Relaxed structures from a DFT study of an ordered monolayer of the phosphonic acid C8H19O3P (R-PO(OH)2 → RPO3H* + ½ H2, R = octyl) on bare Ti(0001)

They can include metastable forms, forms that only their symmetry keeps from distorting, and reference structures, such as a clean host or a free molecule. Many lattices were held, and may come from another functional. Learned potentials proposed many of the starting structures, and made any amorphous part.

A slab (8 C, 18 H, 3 O, 1 P and 12 Ti atoms), relaxed in rev-vdW-DF2 with the first 6 atoms held:
42
Lattice="4.3914 2.5354 0 -4.3914 2.5354 0 0 0 42" pbc="T T F"
Ti -2.928 1.69 1
Ti 0 1.69 1
Ti 2.928 1.69 1
Ti -1.464 0.845 3.313
Ti 1.464 0.845 3.313
Ti 0 3.381 3.313
Ti -0.107 1.686 5.627
Ti 3.052 1.766 5.648
Ti 1.544 4.064 5.756
Ti 1.43 0.896 7.657
Ti -0.126 3.271 7.812
Ti 2.947 3.305 8.279
O 0.303 4.832 9.206
O -2.014 1.222 10.266
H 1.752 1.622 10.379
P -3.253 2.081 10.53
O 1.466 0.986 11.11
H -0.336 2.973 11.25
C 0.085 3.863 11.754
H -0.753 4.559 11.925
H 1.673 2.882 12.872
C 0.742 3.44 13.074
H -0.495 1.688 13.204
H 1.02 4.328 13.67
C -0.222 2.543 13.853
H -1.166 3.095 14.036
H 1.282 1.49 15
C 0.322 2.014 15.177
H 3.514 2.753 15.173
C -0.66 1.061 15.858
H 0.557 2.858 15.853
H -1.626 1.584 16.003
H -3.608 2.519 17.065
H -1.397 3.793 17.141
C -0.183 0.509 17.201
C 3.198 2.092 17.839
H 0.022 1.346 17.895
H 2.235 2.622 17.962
H 0.214 3.526 19.093
C -0.739 4.074 19.188
H -1.483 3.381 19.613
H 3.81 2.35 19.917

A slab (8 C, 18 H, 3 O, 1 P and 12 Ti atoms), relaxed in rev-vdW-DF2 with the first 6 atoms held:
42
Lattice="4.3914 2.5354 0 -4.3914 2.5354 0 0 0 42" pbc="T T F"
Ti -2.928 1.69 1
Ti 0 1.69 1
Ti 2.928 1.69 1
Ti -1.464 0.845 3.313
Ti 1.464 0.845 3.313
Ti 0 3.381 3.313
Ti -0.138 1.764 5.649
Ti 1.512 4.12 5.627
Ti 3.038 1.835 5.755
Ti -2.946 3.319 7.643
Ti 0.159 3.328 7.83
Ti -1.41 0.896 8.274
O -1.384 2.903 9.223
H 0.615 0.668 10.191
O 2.812 2.708 10.247
P -1.705 3.744 10.524
O 1.237 0.769 10.993
H 0.41 3.411 11.463
C -0.61 3.252 11.856
H -0.742 2.165 11.992
H 3.615 2.57 12.981
C -0.807 4.018 13.177
H 1.424 1.339 13.293
H 0.066 3.803 13.821
C -2.09 3.654 13.925
H -2.111 2.557 14.091
H 2.18 2.931 15.103
H -0.015 1.698 15.282
C 2.142 1.835 15.265
H -1.395 4.133 15.927
C 0.831 1.468 15.96
H -3.592 2.906 16.113
H 0.617 3.264 17.153
H -1.546 1.976 17.286
C 0.607 2.166 17.301
C -0.705 1.756 17.97
H 1.451 1.943 17.981
H -0.708 0.658 18.106
H -0.965 3.537 19.204
C -0.939 2.44 19.315
H -1.893 2.126 19.769
H -0.133 2.2 20.028

A slab (8 C, 18 H, 3 O, 1 P and 12 Ti atoms), relaxed in rev-vdW-DF2 with the first 6 atoms held:
42
Lattice="4.3914 2.5354 0 -4.3914 2.5354 0 0 0 42" pbc="T T F"
Ti -2.928 1.69 1
Ti 0 1.69 1
Ti 2.928 1.69 1
Ti -1.464 0.845 3.313
Ti 1.464 0.845 3.313
Ti 0 3.381 3.313
Ti 1.462 4.157 5.612
Ti 2.98 1.836 5.671
Ti -0.164 1.774 5.754
Ti -2.902 3.363 7.678
Ti 0.012 3.563 7.88
Ti -1.564 0.944 8.077
O 1.383 2.283 9.263
O -0.662 1.155 10.346
H 4.051 2.713 10.419
O -0.363 3.67 10.435
P 0.396 2.362 10.473
H -2.271 2.729 11.774
H 2.179 2.744 11.949
C 1.247 2.161 12.048
C -2.842 3.278 12.54
H -3.787 2.723 12.696
H 0.614 2.692 12.781
H -1.12 3.907 13.68
H -1.136 1.384 13.775
C -2.059 3.346 13.854
C -1.731 1.993 14.482
H 1.759 1.415 14.585
H 1.723 3.963 14.65
H -0.045 2.7 15.641
H -0.022 0.186 15.789
C -0.98 2.129 15.807
C -0.647 0.795 16.472
H -1.583 2.744 16.503
H 2.811 2.752 16.618
H 0.999 1.526 17.668
C 0.066 0.949 17.816
H 1.025 4.06 17.835
H -0.562 1.56 18.491
C 0.385 4.684 18.482
H -0.536 4.112 18.683
H -3.483 2.286 19.441

A slab (8 C, 18 H, 3 O, 1 P and 12 Ti atoms), relaxed in rev-vdW-DF2 with the first 6 atoms held:
42
Lattice="4.3914 2.5354 0 -4.3914 2.5354 0 0 0 42" pbc="T T F"
Ti -2.928 1.69 1
Ti 0 1.69 1
Ti 2.928 1.69 1
Ti -1.464 0.845 3.313
Ti 1.464 0.845 3.313
Ti 0 3.381 3.313
Ti -0.14 1.767 5.649
Ti 1.511 4.127 5.626
Ti 3.033 1.841 5.755
Ti -2.949 3.325 7.645
Ti 0.155 3.335 7.827
Ti -1.416 0.904 8.273
O -1.388 2.913 9.222
H 0.611 0.682 10.195
O 2.812 2.72 10.244
P -1.706 3.756 10.523
O 1.235 0.786 10.995
H 0.409 3.403 11.458
C -0.612 3.262 11.855
H -0.759 2.178 11.998
H 3.659 2.589 12.971
C -0.796 4.04 13.171
H 1.433 1.428 13.267
H 0.066 3.801 13.821
C -2.096 3.716 13.908
H -2.153 2.621 14.075
H 2.197 2.995 15.085
C 2.143 1.9 15.246
H -0.017 1.805 15.261
C 0.825 1.551 15.937
H -1.401 4.184 15.912
H 0.772 0.453 16.078
H 0.636 3.337 17.151
H -1.538 2.059 17.302
C 0.618 2.236 17.286
C -0.686 1.825 17.969
H 1.468 1.999 17.954
H -0.692 0.726 18.092
H -0.937 3.592 19.227
C -0.895 2.494 19.326
H -1.834 2.164 19.8
H -0.069 2.255 20.017

A slab (16 C, 36 H, 6 O, 2 P and 28 Ti atoms), relaxed in rev-vdW-DF2 with the first 14 atoms held:
88
Lattice="-10.2465 2.5354 0 0 -5.0707 0 0 0 42" pbc="T T F"
Ti -5.855 -3.381 1
Ti -2.928 -3.381 1
Ti 0 -3.381 1
Ti -7.319 -0.845 1
Ti -4.391 -0.845 1
Ti -1.464 -0.845 1
Ti -8.783 1.69 1
Ti -1.464 -4.226 3.313
Ti -8.783 -1.69 3.313
Ti -5.855 -1.69 3.313
Ti -2.928 -1.69 3.313
Ti 0 -1.69 3.313
Ti -7.319 0.845 3.313
Ti -4.391 0.845 3.313
Ti -7.377 -0.995 5.642
Ti -1.405 -0.982 5.615
Ti -4.44 -0.724 5.611
Ti -5.785 -3.397 5.692
Ti -3.045 -3.432 5.728
Ti -10.141 -0.794 5.717
Ti -8.87 1.756 5.737
Ti -1.462 -4.248 7.687
Ti -2.986 -1.522 7.7
Ti -7.295 0.735 7.706
Ti -5.773 -1.618 7.773
Ti -0.026 -1.673 7.967
Ti -8.86 -1.641 8.169
Ti -4.465 0.816 8.324
O -1.762 -2.635 9.133
O -6.382 -3.092 9.203
O -8.418 -1.904 10.199
O -3.726 -3.842 10.263
P -2.518 -2.932 10.491
P -7.207 -2.785 10.519
H -3.278 -0.871 10.48
H -8.05 0.279 10.531
H -5.664 -1.176 11.012
H -0.898 -4.485 11.095
O -2.897 -1.53 11.136
O -7.606 0.9 11.185
H -0.062 -1.925 11.437
C -6.053 -2.011 11.633
C -1.371 -3.658 11.66
H -5.219 -2.724 11.734
C -0.318 -2.679 12.206
H -9.633 -0.708 12.384
H -1.965 -4.12 12.47
H -5.196 0.224 12.76
H -7.428 -0.896 12.907
C -6.493 -1.472 12.996
H -1.673 -1.415 13.338
H -9.691 2.281 13.266
C -0.734 -1.977 13.499
C -5.377 -0.562 13.52
H -4.433 -1.14 13.572
H -6.685 -2.305 13.697
C -9.895 1.499 14.023
H -8.946 0.937 14.13
H -0.96 -2.741 14.269
H -4.345 -3.281 14.453
H -6.576 0.682 14.829
C -5.632 0.103 14.868
H -8.974 -1.179 15.15
C -4.475 1.029 15.249
H -0.948 0.181 15.259
H -3.534 0.442 15.257
C 0.001 -0.384 15.36
H -5.774 -0.662 15.654
H -8.197 -2.55 15.947
C -9.151 -1.99 15.883
H -3.326 -1.683 16.124
H -0.199 -1.174 16.111
C -4.631 -3.339 16.595
H -5.563 -2.739 16.595
H -2.517 -3.044 16.904
C -3.442 -2.436 16.926
H -8.168 0.367 17.051
H -0.168 -3.352 17.186
C -9.464 -1.379 17.249
H -4.755 0.978 17.396
C -8.353 -0.459 17.757
H -7.406 -1.013 17.873
H -9.638 -2.192 17.979
C -3.564 -1.74 18.28
H -4.491 -1.144 18.336
H -2.717 -1.06 18.466
H -8.603 -0.017 18.734
H -3.594 -2.473 19.102

A slab (16 C, 36 H, 6 O, 2 P and 28 Ti atoms), relaxed in rev-vdW-DF2 with the first 14 atoms held:
88
Lattice="-10.2465 2.5354 0 0 -5.0707 0 0 0 42" pbc="T T F"
Ti -5.855 -3.381 1
Ti -2.928 -3.381 1
Ti 0 -3.381 1
Ti -7.319 -0.845 1
Ti -4.391 -0.845 1
Ti -1.464 -0.845 1
Ti -8.783 1.69 1
Ti -1.464 -4.226 3.313
Ti -8.783 -1.69 3.313
Ti -5.855 -1.69 3.313
Ti -2.928 -1.69 3.313
Ti 0 -1.69 3.313
Ti -7.319 0.845 3.313
Ti -4.391 0.845 3.313
Ti -2.867 -3.515 5.609
Ti -5.957 -3.36 5.602
Ti -4.422 -0.976 5.634
Ti -0.089 -3.308 5.716
Ti -7.261 -0.767 5.659
Ti -1.333 -0.78 5.737
Ti -8.745 1.604 5.734
Ti -2.901 -1.765 7.715
Ti -4.433 0.835 7.669
Ti -5.909 -1.776 7.804
Ti -8.769 -1.652 7.774
Ti -1.497 -4.095 8.041
Ti -7.179 0.813 8.142
Ti -10.211 0.881 8.125
O -3.23 -0.222 9.1
O -7.387 0.466 10.105
O -9.002 -1.501 10.173
O -9.952 0.874 10.18
O -1.428 -4.099 10.28
H -4.352 -3.317 10.265
H -9.963 -1.765 10.335
P -2.779 0.292 10.521
P -8.751 0.039 10.641
O -3.932 -3.836 11.053
H -2.095 -1.838 11.145
C -2.651 -1.05 11.686
H -3.667 -1.43 11.881
H -7.291 -1.815 12.04
C -8.581 -0.11 12.43
H -6.43 -0.364 12.546
C -7.336 -0.964 12.745
H -0.915 -0.301 12.74
H -9.499 -0.587 12.819
H -8.515 0.898 12.877
C -1.914 -0.707 12.987
H -1.334 -2.766 13.213
H -2.452 0.078 13.55
H -6.09 -3.222 13.638
C -1.752 -1.961 13.847
H -2.751 -2.323 14.161
C -7.309 -1.514 14.17
H -5.171 -1.848 14.254
C -6.104 -2.426 14.409
H -8.24 -2.086 14.36
H -10.141 1.203 14.759
H -7.306 -0.685 14.904
H -0.181 -3.817 15.096
C -0.862 -1.77 15.075
H -4.915 0.271 15.267
C -6.089 -3.058 15.8
C -0.599 -3.083 15.812
H -1.319 -1.035 15.762
H -3.96 -3.446 15.881
C -4.907 1.072 16.034
H -7.034 1.454 15.956
H -1.562 -3.511 16.151
H -6.082 -2.262 16.569
H -8.954 0.054 16.676
H -9.153 -2.445 16.875
H -3.718 -1.31 16.899
C -9.898 -0.425 17.005
C -4.907 0.443 17.428
C -9.575 -1.775 17.646
H -5.861 -0.095 17.578
H -2.772 0.025 17.595
C -3.735 -0.51 17.658
H -0.088 -2.283 17.763
H -0.269 -4.789 17.98
H -4.89 -3.825 18.188
H -7.649 -1.227 18.508
H -3.785 -0.989 18.649
C -8.606 -1.676 18.822
H -8.385 -2.666 19.25
H -9.018 -1.046 19.628

A slab (16 C, 36 H, 6 O, 2 P and 28 Ti atoms), relaxed in rev-vdW-DF2 with the first 14 atoms held:
88
Lattice="-10.2465 2.5354 0 0 -5.0707 0 0 0 42" pbc="T T F"
Ti -5.855 -3.381 1
Ti -2.928 -3.381 1
Ti 0 -3.381 1
Ti -7.319 -0.845 1
Ti -4.391 -0.845 1
Ti -1.464 -0.845 1
Ti -8.783 1.69 1
Ti -1.464 -4.226 3.313
Ti -8.783 -1.69 3.313
Ti -5.855 -1.69 3.313
Ti -2.928 -1.69 3.313
Ti 0 -1.69 3.313
Ti -7.319 0.845 3.313
Ti -4.391 0.845 3.313
Ti -7.361 -0.819 5.631
Ti -5.878 -3.457 5.651
Ti -2.92 -3.382 5.675
Ti -0.067 -3.369 5.657
Ti -4.342 -0.847 5.71
Ti -1.417 -0.792 5.66
Ti -8.744 1.644 5.671
Ti -8.814 -1.76 7.823
Ti -5.947 -1.714 7.792
Ti -1.436 -4.234 7.945
Ti -2.849 -1.7 7.908
Ti -10.206 0.838 7.949
Ti -7.297 0.805 7.896
Ti -4.388 0.943 7.885
H -7.323 -2.55 8.923
O -10.219 -2.536 8.986
O -1.528 -2.583 9.308
O -5.723 -0.09 9.336
O -4.484 -2.303 9.366
O -3.215 -0.116 9.48
P -4.502 -0.855 9.965
P -0.238 -2.425 10.355
H -10.141 -1.982 10.365
O -0.083 -3.833 11.12
H -1.388 -0.594 11.494
C -4.598 -0.91 11.749
C -0.884 -1.516 11.82
H -3.464 -4.148 11.956
H -5.584 -1.334 12.011
H -3.83 -1.641 12.058
H -5.208 1.117 12.232
H -9.158 1.818 12.195
H -1.622 -2.192 12.292
C -4.349 0.448 12.421
C -9.967 1.332 12.772
H -9.545 0.388 13.16
H -0.705 -4.516 13.556
H -8.502 -1.703 13.852
C -0.09 -0.281 13.938
C -4.102 0.284 13.922
H -2.963 -2.957 14.072
H -3.261 -0.42 14.062
H -4.983 -0.188 14.401
C -3.768 -3.476 14.631
H -4.645 -2.8 14.608
C -9.09 -2.249 14.617
H -0.71 -0.829 14.675
H -8.443 1.99 14.96
H -10.059 -0.507 15.462
H -7.575 -0.134 15.554
C -9.371 -1.311 15.79
H -2.428 -4.354 16.072
C -3.306 -3.68 16.073
H -2.187 -1.836 16.18
C -8.095 -0.688 16.361
H -9.904 -1.861 16.59
H -4.094 0.864 16.646
H -7.402 -1.494 16.67
C -2.938 -2.381 16.786
H -3.824 -1.718 16.836
H -9.029 1.054 17.236
H -6.513 1.429 17.271
C -8.33 0.253 17.541
H -1.502 -3.268 18.129
C -7.034 0.87 18.067
C -2.379 -2.598 18.192
H -1.211 -0.76 18.306
H -8.837 -0.3 18.354
H -6.343 0.089 18.428
H -3.128 -3.134 18.803
C -1.981 -1.297 18.886
H -7.217 1.566 18.9
H -2.845 -0.621 18.99
H -1.575 -1.481 19.892

A slab (16 C, 36 H, 6 O, 2 P and 28 Ti atoms), relaxed in rev-vdW-DF2 with the first 14 atoms held:
88
Lattice="-10.2465 2.5354 0 0 -5.0707 0 0 0 42" pbc="T T F"
Ti -5.855 -3.381 1
Ti -2.928 -3.381 1
Ti 0 -3.381 1
Ti -7.319 -0.845 1
Ti -4.391 -0.845 1
Ti -1.464 -0.845 1
Ti -8.783 1.69 1
Ti -1.464 -4.226 3.313
Ti -8.783 -1.69 3.313
Ti -5.855 -1.69 3.313
Ti -2.928 -1.69 3.313
Ti 0 -1.69 3.313
Ti -7.319 0.845 3.313
Ti -4.391 0.845 3.313
Ti -0.055 -3.384 5.649
Ti -7.355 -0.816 5.633
Ti -5.869 -3.454 5.657
Ti -2.916 -3.38 5.679
Ti -4.337 -0.845 5.714
Ti -1.422 -0.801 5.653
Ti -8.729 1.644 5.665
Ti -8.809 -1.763 7.822
Ti -5.942 -1.712 7.8
Ti -1.434 -4.236 7.941
Ti -2.846 -1.702 7.914
Ti -10.202 0.835 7.926
Ti -7.293 0.807 7.902
Ti -4.384 0.941 7.898
H -7.322 -2.549 8.928
O -10.217 2.525 8.976
O -1.515 -2.581 9.312
O -4.479 -2.307 9.37
O -5.718 -0.095 9.357
O -3.211 -0.122 9.494
P -4.496 -0.863 9.98
P -0.193 -2.425 10.316
H -10.114 -1.984 10.336
O -0.026 -3.823 11.09
H -1.275 -0.578 11.508
C -0.745 -1.494 11.804
C -4.571 -0.946 11.765
H -3.48 -4.154 11.94
H -3.795 -1.683 12.041
H -5.55 -1.381 12.04
H -8.988 1.835 12.007
H -1.441 -2.165 12.342
H -5.196 1.043 12.372
C -4.305 0.397 12.461
C -9.75 1.362 12.654
H -9.303 0.419 13.016
H -0.432 -4.487 13.503
H -8.214 -1.631 13.577
C -10.019 2.296 13.835
C -3.917 0.2 13.929
H -2.832 -3.009 14.003
H -3.046 -0.48 13.972
C -8.727 -2.178 14.395
H -4.734 -0.31 14.473
C -3.557 -3.563 14.632
H -0.313 -0.783 14.636
H -8.039 -2.993 14.695
H -4.453 -2.917 14.711
H -7.198 0 15.245
H -9.67 -0.449 15.29
C -8.943 -1.236 15.577
H -2.048 -4.417 15.914
C -2.938 -3.768 16.014
H -1.866 -1.895 16.006
C -7.657 -0.577 16.074
H -6.921 -1.361 16.342
H -9.413 -1.794 16.41
C -2.531 -2.46 16.689
H -3.646 0.753 16.663
H -3.426 -1.823 16.834
H -6.115 -3.471 16.959
H -8.616 1.119 17.006
C -7.874 0.344 17.274
C -6.587 1.009 17.763
H -0.926 -3.285 17.872
C -1.82 -2.654 18.028
H -0.748 -0.756 18.012
H -8.327 -0.239 18.098
H -5.853 0.255 18.093
H -6.775 -3.384 18.611
H -2.478 -3.22 18.713
C -1.409 -1.336 18.679
H -2.289 -0.709 18.896
H -0.869 -1.498 19.626

A slab (16 C, 36 H, 6 O, 2 P and 28 Ti atoms), relaxed in rev-vdW-DF2 with the first 14 atoms held:
88
Lattice="-10.2465 2.5354 0 0 -5.0707 0 0 0 42" pbc="T T F"
Ti -5.855 -3.381 1
Ti -2.928 -3.381 1
Ti 0 -3.381 1
Ti -7.319 -0.845 1
Ti -4.391 -0.845 1
Ti -1.464 -0.845 1
Ti -8.783 1.69 1
Ti -1.464 -4.226 3.313
Ti -8.783 -1.69 3.313
Ti -5.855 -1.69 3.313
Ti -2.928 -1.69 3.313
Ti 0 -1.69 3.313
Ti -7.319 0.845 3.313
Ti -4.391 0.845 3.313
Ti -0.024 -3.506 5.621
Ti -4.377 -0.981 5.643
Ti -1.615 -0.732 5.645
Ti -5.956 -3.364 5.7
Ti -7.252 -0.744 5.669
Ti -8.692 1.575 5.664
Ti -2.802 -3.245 5.782
Ti -8.724 -1.737 7.689
Ti -0.103 -1.655 7.665
Ti -4.397 0.788 7.708
Ti -5.908 -1.609 7.851
Ti -1.364 -4.184 7.986
Ti -2.836 -1.466 8.153
Ti -7.161 0.955 8.252
O -9.888 -0.588 9.161
O -5.335 -3.104 9.308
O -3.206 -1.962 10.123
O -7.934 0.717 10.181
H -3.45 0.251 10.294
H -8.209 -2.273 10.431
P -4.366 -2.872 10.539
P -9.081 -0.252 10.474
O -8.584 -1.626 11.101
O -3.854 0.789 11.057
H -0.638 -1.451 11.152
H -6.004 -1.482 11.521
C -10.195 0.419 11.711
H -1.278 -3.833 11.797
C -5.293 -2.219 11.938
H -6.597 1.125 12.049
H -9.598 1.064 12.38
C -0.717 -3.185 12.495
H -4.583 -1.65 12.564
C -6.013 -3.315 12.741
H -2.434 -1.962 12.981
H -10.245 -1.303 13.021
H -5.259 1.094 13.202
H -7.718 -2.132 13.35
C -1.684 -2.579 13.511
H -2.9 0.713 13.674
C -6.948 -2.77 13.821
H -8.081 0.457 13.89
H -1.135 -1.884 14.176
C -2.373 -3.655 14.349
H -6.39 -2.116 14.52
C -7.622 1.171 14.603
H -1.598 -4.256 14.867
H -4.136 -2.512 14.876
H -9.469 2.211 15.03
H -6.854 0.587 15.146
C -3.351 -3.105 15.385
H -4.543 0.167 15.558
C -8.687 1.654 15.586
H -9.763 -0.225 15.681
H -2.825 -2.395 16.051
C -4.005 0.87 16.226
H -8.24 -2.685 16.287
C -9.337 0.522 16.381
H -3.216 0.266 16.717
H -5.744 -3.053 16.804
H -0.975 -1.027 16.757
H -8.558 -0.015 16.956
C -4.966 -3.671 17.29
C -0.182 -1.534 17.339
H -6.181 -0.406 17.446
H -1.215 -3.449 17.521
H -4.417 -2.99 17.966
H -10.008 1.772 18.011
C -5.622 0.283 18.102
C -0.789 -2.664 18.168
H -4.864 -0.316 18.634
H -0.025 -3.142 18.804
H -1.592 -2.299 18.828
H -6.324 0.68 18.851

A slab (8 C, 18 H, 3 O, 1 P and 16 Ti atoms), relaxed in rev-vdW-DF2 with the first 8 atoms held:
46
Lattice="5.8552 0 0 -2.9276 5.0707 0 0 0 42" pbc="T T F"
Ti 0 1.69 1
Ti 2.928 1.69 1
Ti -1.464 4.226 1
Ti 1.464 4.226 1
Ti 1.464 0.845 3.313
Ti 4.391 0.845 3.313
Ti 0 3.381 3.313
Ti 2.928 3.381 3.313
Ti -0.004 1.705 5.725
Ti 2.923 1.696 5.694
Ti -1.396 4.216 5.664
Ti 1.4 4.194 5.661
Ti 2.942 3.457 7.776
Ti 1.469 0.823 7.878
Ti 4.382 0.815 7.861
Ti 0.003 3.363 8.012
H 0.006 5.067 8.883
O 4.136 2.408 9.239
O 1.696 2.534 9.231
P 2.901 2.332 10.328
H -2.394 4.63 10.723
O 2.755 1.072 11.086
C 3.15 3.781 11.358
H 1.292 4.816 11.727
H -1.805 3.492 11.935
H 0.663 2.468 12.165
C 1.993 4.181 12.287
C 1.201 3.046 12.943
H 2.427 4.824 13.075
H 1.878 2.322 13.431
H -0.431 4.366 13.482
H 4.597 1.988 13.722
C 0.19 3.582 13.959
C -0.708 2.49 14.543
H 0.733 4.091 14.778
H -0.076 1.706 15.006
H 3.506 3.784 15.114
H 2.718 1.397 15.323
C -1.712 3.003 15.576
C 3.254 1.898 16.15
H -1.169 3.504 16.402
H 3.895 1.122 16.61
H 1.588 3.177 16.742
C 2.246 2.409 17.18
H 1.605 1.596 17.558
H 2.758 2.864 18.044

A slab (8 C, 18 H, 3 O, 1 P and 16 Ti atoms), relaxed in rev-vdW-DF2 with the first 8 atoms held:
46
Lattice="-5.8552 0 0 0 -5.0707 0 0 0 42" pbc="T T F"
Ti -2.928 -3.381 1
Ti 0 -3.381 1
Ti -4.391 -0.845 1
Ti -1.464 -0.845 1
Ti -4.391 -4.226 3.313
Ti -1.464 -4.226 3.313
Ti -2.928 -1.69 3.313
Ti 0 -1.69 3.313
Ti -0.063 -3.475 5.635
Ti -4.395 -0.949 5.623
Ti -2.804 -3.276 5.666
Ti -1.583 -0.693 5.778
Ti -4.327 -4.191 7.695
Ti -0.042 -1.751 7.719
Ti -3.003 -1.629 7.951
Ti -1.568 -3.994 8.181
O -4.868 -0.555 9.182
O -1.03 -4.383 10.141
H -0.837 -2.196 10.409
P -5.72 -0.245 10.479
O -0.354 -1.627 11.088
H -4.049 -3.85 11.226
H -3.147 -1.152 11.551
C -4.63 -4.646 11.734
C -3.709 -0.636 12.353
H -5.259 -4.154 12.498
H -2.038 -4.422 12.846
H -4.327 -1.407 12.847
H -1.414 -1.768 13.289
C -2.72 -0.054 13.363
H -3.268 -4.525 14.118
C -1.919 -1.157 14.059
H -0.208 -4.993 14.554
H -2.62 -1.837 14.581
H -5.408 -2.342 14.841
C -0.879 -0.648 15.056
C -0.039 -1.775 15.66
H -1.38 -0.083 15.867
H -4.162 -0.569 16.126
H -0.706 -2.496 16.171
H -3.488 -3.004 16.423
C -4.824 -1.291 16.639
C -3.991 -2.432 17.222
H -5.308 -0.729 17.459
H -4.623 -3.139 17.783
H -3.212 -2.06 17.907

A slab (8 C, 18 H, 3 O, 1 P and 16 Ti atoms), relaxed in rev-vdW-DF2 with the first 8 atoms held:
46
Lattice="-5.8552 0 0 0 -5.0707 0 0 0 42" pbc="T T F"
Ti -2.928 -3.381 1
Ti 0 -3.381 1
Ti -4.391 -0.845 1
Ti -1.464 -0.845 1
Ti -4.391 -4.226 3.313
Ti -1.464 -4.226 3.313
Ti -2.928 -1.69 3.313
Ti 0 -1.69 3.313
Ti -2.934 -3.485 5.625
Ti -4.456 -0.941 5.633
Ti -1.342 -0.74 5.666
Ti -0.124 -3.231 5.781
Ti -4.435 -4.288 7.72
Ti -2.87 -1.655 7.692
Ti -1.548 -4.169 7.953
Ti -0.11 -1.46 8.18
O -3.408 -3.089 9.183
O -5.433 -1.856 10.139
H -5.212 -4.738 10.427
P -4.259 -2.776 10.48
O -4.734 -4.159 11.1
H -2.617 -1.273 11.205
H -1.651 -3.615 11.564
C -3.177 -2.076 11.725
C -2.228 -3.103 12.358
H -3.815 -1.588 12.484
H -0.597 -1.758 12.82
H -2.823 -3.882 12.867
H -5.745 -4.136 13.331
C -1.257 -2.467 13.355
C -0.422 -3.524 14.082
H -1.825 -1.865 14.093
H -1.102 -4.216 14.615
H -4.609 -2.224 14.559
H -3.902 -4.629 14.926
C -5.264 -2.955 15.074
C -4.4 -4.039 15.722
H -5.79 -2.381 15.862
H -2.682 -2.793 16.135
H -5.053 -4.752 16.261
H -1.99 -0.136 16.554
C -3.339 -3.496 16.68
C -2.497 -4.598 17.322
H -3.833 -2.898 17.469
H -3.125 -0.21 17.918
H -1.723 -4.186 17.987

A slab (8 C, 18 H, 3 O, 1 P and 16 Ti atoms), relaxed in rev-vdW-DF2 with the first 8 atoms held:
46
Lattice="-5.8552 0 0 0 -5.0707 0 0 0 42" pbc="T T F"
Ti -2.928 -3.381 1
Ti 0 -3.381 1
Ti -4.391 -0.845 1
Ti -1.464 -0.845 1
Ti -4.391 -4.226 3.313
Ti -1.464 -4.226 3.313
Ti -2.928 -1.69 3.313
Ti 0 -1.69 3.313
Ti -2.992 -3.489 5.611
Ti -5.729 -3.288 5.646
Ti -1.433 -0.982 5.725
Ti -4.512 -0.742 5.736
Ti -1.443 -4.125 7.658
Ti -3.026 -1.748 7.737
Ti -4.42 -4.179 7.955
Ti -0.011 -1.854 8.198
O -2.669 -0.135 9.15
O -0.614 -1.344 10.098
H -0.831 -3.564 10.374
P -1.8 -0.433 10.439
O -1.328 -4.119 11.057
H -3.429 -1.946 11.18
H -4.393 -4.669 11.523
C -2.87 -1.138 11.693
C -3.819 -0.108 12.32
H -2.226 -1.618 12.451
H -3.222 -4.398 12.825
H -5.46 -1.438 12.795
H -0.287 -4.115 13.269
C -4.795 -0.727 13.323
C -5.62 -4.722 14.031
H -4.234 -1.324 14.07
H -1.451 -0.923 14.528
H -4.933 -4.03 14.555
H -2.136 -3.58 14.837
C -0.789 -0.19 15.03
C -1.642 -4.151 15.649
H -0.272 -0.752 15.832
H -3.365 -0.303 16.106
H -0.982 -3.428 16.166
H -4.05 -2.945 16.433
C -2.705 -4.653 16.625
C -3.542 -3.523 17.224
H -2.214 -0.152 17.437
H -2.91 -2.819 17.789
H -4.315 -3.905 17.908
